compound, system, theory, remark, result
amorphous gallium zinc oxide with an atomic Ga:Zn ratio of 1:5, "Zn atom (neighbours O at 1.95, 1.96 and 1.97 Å; nearest metal Ga at 2.68 Å; 4.86 Å from the defect) at an O vacancy holding one H (charge 0; as H on metal; the missing O was bonded to 1 Ga and 2 Zn; nearest metals Zn at 1.8 Å, Zn at 2.1 Å, Zn at 2.7 Å, Ga at 2.7 Å and Zn at 2.8 Å)", LAK on r2SCAN geometries, a learned potential made the glass; this form is never the stable one in HSE06, site-projected s spin magnetisation (PAW sphere) 0.060 electrons; l = 1 projected spin population in the atom's PAW augmentation sphere 0.056 electrons; on-site d spin population (PAW sphere) 0.002 electrons
amorphous indium gallium oxide with an atomic In:Ga ratio of 1:5, "In atom (neighbours O at 2.09, 2.12, 2.12, 2.20, 2.22 and 2.62 Å; nearest metal Ga at 2.93 Å; 3.94 Å from the defect) at an O vacancy with one H 3.3 Å away (charge 0; as H on metal; the missing O was bonded to 3 Ga; the metals nearest to the vacant site are Ga at 1.4 Å, Ga at 1.8 Å, Ga at 2.2 Å, Ga at 3.2 Å and Ga at 3.6 Å)", HSE06 on r2SCAN geometries, a learned potential made the glass; this form is never the stable one in HSE06, site-projected s spin magnetisation (PAW sphere) 0.001 electrons; l = 1 projected spin population in the atom's PAW augmentation sphere 0.000 electrons; on-site d spin population (PAW sphere) 0.000 electrons
reduced-density amorphous InGaZnO₄ (ρ = 5.24 g cm⁻³), "O atom (neighbours Zn at 1.97 Å (which has 4 O), In at 2.14 Å (3 O), In at 2.19 Å (6 O), In at 2.25 Å (5 O); 2.92 Å from the defect) at an O vacancy holding one H (charge 0; as H on metal; the missing O was bonded to 2 In and 2 Zn; nearest metals Zn at 1.8 Å, Zn at 2.0 Å, Ga at 3.3 Å, In at 3.3 Å and In at 3.4 Å)", HSE06 on r2SCAN geometries, a learned potential made the glass; it may ionize in a larger cell; this form is never the stable one in HSE06, site-projected s spin magnetisation (PAW sphere) 0.013 electrons; l = 1 projected spin population in the atom's PAW augmentation sphere 0.093 electrons
amorphous In-Ga-Zn-O (In:Ga:Zn = 1:2:1), "In atom (neighbours O at 2.09, 2.14, 2.14 and 2.14 Å; nearest metal Ga at 3.13 Å; 1.73 Å from the defect) with the most spin in its sphere at an O vacancy with one H 3.7 Å away (charge 0; as H on metal; the missing O was bonded to 1 In and 2 Ga; the metals nearest to the vacant site are In at 1.7 Å, Ga at 1.8 Å, In at 2.7 Å, Ga at 2.8 Å and Ga at 3.2 Å)", LAK on r2SCAN geometries, a learned potential made the glass; it may ionize in a larger cell; this form is never the stable one in HSE06, site-projected s spin magnetisation (PAW sphere) 0.076 electrons; l = 1 projected spin population in the atom's PAW augmentation sphere 0.058 electrons; on-site d spin population (PAW sphere) 0.007 electrons
amorphous In-Ga-Zn-O (In:Ga:Zn = 1:1:2), "H atom (neighbours Ga at 1.61 Å (which has 3 O), Ga at 1.79 Å (4 O); nearest O at 2.48 and 2.49 Å) at an O vacancy with one H 3.1 Å away (charge 0; as H on metal; the missing O was bonded to 2 Ga and 1 Zn; the metals nearest to the vacant site are In at 1.9 Å, Zn at 2.2 Å, Ga at 2.7 Å, In at 3.0 Å and Ga at 3.1 Å)", LAK on r2SCAN geometries, a learned potential made the glass; it may ionize in a larger cell; this form is never the stable one in HSE06, site-projected s spin magnetisation (PAW sphere) 0.001 electrons
amorphous gallium zinc oxide with an atomic Ga:Zn ratio of 1:1, "Zn atom (neighbours O at 1.93, 1.99 and 2.00 Å; H at 1.70 Å; nearest metal Zn at 2.80 Å; 1.7 Å from the defect) at an O vacancy holding one H (charge 0; as H on metal; the missing O was bonded to 1 Ga and 2 Zn; nearest metals Zn at 1.6 Å, Ga at 1.9 Å, Zn at 1.9 Å, Ga at 3.3 Å and Ga at 3.4 Å)", DFT-r2SCAN, a learned potential made the glass; this form is never the stable one in HSE06, site-projected s spin magnetisation (PAW sphere) 0.010 electrons; l = 1 projected spin population in the atom's PAW augmentation sphere 0.013 electrons; on-site d spin population (PAW sphere) 0.006 electrons
amorphous In-Ga-Zn-O (In:Ga:Zn = 4:1:1), "O atom (neighbours In at 2.04 Å (which has 5 O), In at 2.13 Å (5 O), In at 2.30 Å (6 O); 3.77 Å from the defect) at an O vacancy holding one H (charge 0; as H on metal; the missing O was bonded to 3 In; nearest metals Ga at 2.0 Å, In at 2.3 Å, In at 2.3 Å, In at 2.6 Å and In at 3.7 Å)", DFT-r2SCAN, a learned potential made the glass; the structure isn't a minimum in HSE06; it may ionize in a larger cell; this form is never the stable one in HSE06, site-projected s spin magnetisation (PAW sphere) 0.006 electrons; l = 1 projected spin population in the atom's PAW augmentation sphere 0.073 electrons
amorphous gallium zinc oxide with an atomic Ga:Zn ratio of 2:1, "O atom (neighbours Ga at 1.83 Å (which has 3 O), Ga at 1.88 Å (4 O), Zn at 2.17 Å (4 O); 3.16 Å from the defect) at an O vacancy holding one H (charge 0; as H on metal; the missing O was bonded to 2 Ga and 2 Zn; nearest metals Ga at 1.8 Å, Ga at 2.0 Å, Zn at 2.1 Å, Zn at 2.7 Å and Zn at 2.8 Å)", HSE06 on r2SCAN geometries, a learned potential made the glass; this form is never the stable one in HSE06, site-projected s spin magnetisation (PAW sphere) 0.006 electrons; l = 1 projected spin population in the atom's PAW augmentation sphere 0.031 electrons
amorphous In-Ga-Zn-O (In:Ga:Zn = 4:2:3), "In atom (neighbours O at 2.09, 2.10, 2.11, 2.23 and 2.38 Å; nearest metal In at 3.33 Å; 7.32 Å from the defect) at an O vacancy holding one H (charge 0; as H on metal; the missing O was bonded to 3 In; nearest metals In at 2.1 Å, In at 2.2 Å, In at 2.3 Å, Ga at 3.0 Å and Zn at 3.4 Å)", HSE06 on r2SCAN geometries, a learned potential made the glass; it may ionize in a larger cell; this form is never the stable one in HSE06, site-projected s spin magnetisation (PAW sphere) 0.002 electrons; l = 1 projected spin population in the atom's PAW augmentation sphere 0.000 electrons; on-site d spin population (PAW sphere) 0.000 electrons
amorphous In-Ga-Zn-O (In:Ga:Zn = 1:3:6), "Ga atom (neighbours O at 1.80, 1.82, 1.85 and 1.90 Å; nearest metal Zn at 3.13 Å; 6.89 Å from the defect) at an O vacancy holding one H (charge 0; as H on metal; the missing O was bonded to 4 Zn; nearest metals Zn at 1.8 Å, Zn at 2.2 Å, Zn at 2.8 Å, Zn at 2.9 Å and In at 3.4 Å)", DFT-r2SCAN, a learned potential made the glass; it may ionize in a larger cell; this form is never the stable one in HSE06, site-projected s spin magnetisation (PAW sphere) 0.007 electrons; l = 1 projected spin population in the atom's PAW augmentation sphere 0.007 electrons; on-site d spin population (PAW sphere) 0.001 electrons
amorphous In-Ga oxide (In:Ga = 3:1), "In atom (neighbours O at 2.09, 2.14, 2.14, 2.18, 2.19 and 2.47 Å; nearest metal In at 3.24 Å; 4.74 Å from the defect) at an O vacancy with one H 3.4 Å away (charge 0; as H on metal; the missing O was bonded to 2 In and 1 Ga; the metals nearest to the vacant site are In at 2.0 Å, In at 2.1 Å, In at 3.4 Å, In at 3.5 Å and In at 3.7 Å)", HSE06 on r2SCAN geometries, a learned potential made the glass; this form is never the stable one in HSE06, site-projected s spin magnetisation (PAW sphere) 0.002 electrons; l = 1 projected spin population in the atom's PAW augmentation sphere 0.001 electrons; on-site d spin population (PAW sphere) 0.001 electrons
amorphous indium zinc oxide with an atomic In:Zn ratio of 1:1, "Zn atom (neighbours O at 1.88, 1.90 and 1.95 Å; nearest metal In at 3.02 Å; 4.5 Å from the defect) at an O vacancy holding one H (charge 0; as H on metal; the missing O was bonded to 3 In; nearest metals In at 2.0 Å, In at 2.3 Å, Zn at 2.8 Å, In at 2.8 Å and Zn at 3.2 Å)", LAK on r2SCAN geometries, a learned potential made the glass; it may ionize in a larger cell; this form is never the stable one in HSE06, site-projected s spin magnetisation (PAW sphere) 0.007 electrons; l = 1 projected spin population in the atom's PAW augmentation sphere 0.021 electrons; on-site d spin population (PAW sphere) 0.016 electrons
amorphous In-Ga-Zn-O (In:Ga:Zn = 3:1:1), "H atom (neighbours Zn at 1.67 Å (which has 3 O), Zn at 2.00 Å (4 O); nearest O at 2.68 and 2.69 Å) at an O vacancy holding one H (charge 0; as H on metal; the missing O was bonded to 1 In and 3 Zn; nearest metals Zn at 2.0 Å, Zn at 2.0 Å, In at 2.2 Å, Zn at 2.8 Å and In at 3.0 Å)", DFT-r2SCAN, a learned potential made the glass; it may ionize in a larger cell; this form is never the stable one in HSE06, site-projected s spin magnetisation (PAW sphere) 0.024 electrons
amorphous In-Zn oxide (In:Zn = 2:1), "H atom (neighbours In at 1.91 Å (which has 3 O), Zn at 1.99 Å (4 O), Zn at 2.07 Å (4 O); nearest O at 2.47 and 2.48 Å) at an O vacancy with one H 3.6 Å away (charge 0; as H on metal; the missing O was bonded to 3 In; the metals nearest to the vacant site are In at 2.0 Å, In at 2.0 Å, In at 2.7 Å, In at 3.4 Å and In at 3.5 Å)", DFT-r2SCAN, a learned potential made the glass; it may ionize in a larger cell; this form is never the stable one in HSE06, site-projected s spin magnetisation (PAW sphere) 0.014 electrons
amorphous indium zinc oxide with an atomic In:Zn ratio of 1:5, "Zn atom (neighbours O at 1.95, 1.97, 2.06 and 2.16 Å; nearest metal Zn at 2.55 Å; 3.5 Å from the defect) at an O vacancy holding one H (charge 0; as H on metal; the missing O was bonded to 1 In and 3 Zn; nearest metals Zn at 1.7 Å, Zn at 2.0 Å, Zn at 2.2 Å, In at 2.7 Å and Zn at 3.2 Å)", DFT-r2SCAN, a learned potential made the glass, site-projected s spin magnetisation (PAW sphere) 0.005 electrons; l = 1 projected spin population in the atom's PAW augmentation sphere 0.009 electrons; on-site d spin population (PAW sphere) 0.018 electrons
amorphous gallium zinc oxide with an atomic Ga:Zn ratio of 5:1, "O atom (neighbours Ga at 1.81 Å (which has 3 O), Ga at 1.88 Å (4 O), Ga at 1.97 Å (5 O); 1.96 Å from the defect) at an O vacancy with one H 2.3 Å away (charge 0; as H on metal; the missing O was bonded to 3 Ga; the metals nearest to the vacant site are Ga at 1.6 Å, Ga at 1.7 Å, Ga at 1.9 Å, Zn at 3.2 Å and Ga at 3.3 Å)", DFT-r2SCAN, a learned potential made the glass; this form is never the stable one in HSE06, site-projected s spin magnetisation (PAW sphere) 0.005 electrons; l = 1 projected spin population in the atom's PAW augmentation sphere 0.080 electrons